At the PBEsol+DMFT level, hexagonal TaMoRu₃Ag₃ (P6̄m2) shows a largest lasting moment of a d shell in the paramagnet of 0.167 μB, a largest instantaneous moment of a d shell of 1.841 μB and a mass enhancement of the quasiparticles of 1.164.
According to DFT (LDA), tetragonal MoAuAl (I4mm) has a density of states within about 0.2 eV of the Fermi level of 0.584 states/eV per atom and a mean Fermi velocity of 3.985 10⁵ m/s.
According to hybrid DFT (HSE06), tetragonal Ti₈Mo₂NiPt (I4/mmm) (+0.75% (100) biaxial strain) has a density of states within about 0.4 eV of the Fermi level of 0.988 states/eV per atom, an energy relative to the unstrained cell of 1.230 meV/atom and a mean in-plane stress, positive in tension of 1.568 GPa.
At the optB88-vdW level, tetragonal LaNbS₄ (I4₁/a) (remark: doubtful: it includes the strain energy of another functional's geometry) shows a formation energy of -1.57 eV/atom.